DFT results

single Re atom on free-standing ML 1T-PtSe2 with a top-bottom Se vacancy pair at the shortest possible separation | r2SCAN+rVV10 (remark: this method missed its lab check; may not be converged) | energy relative to the free atom (at the transition state for passing through): -4.68 eV | energy relative to bulk Re (at the transition state for passing through): 3.28 eV
one F atom on suspended monolayer hexagonal BN with a tetravacancy of one N and its three bonded neighbours | rev-vdW-DF2 on r2SCAN+rVV10 geometries (remark: r2SCAN+rVV10 missed the one such barrier measured; bonds of the sheet break open; partly strain, at r2SCAN+rVV10's lattice constant) | energy relative to the free atom (at the transition state for passing through): -2.88 eV | energy relative to ½ F2 (at the transition state for passing through): -1.70 eV | energy relative to an adatom on the pristine sheet (at the transition state for passing through): -0.80 eV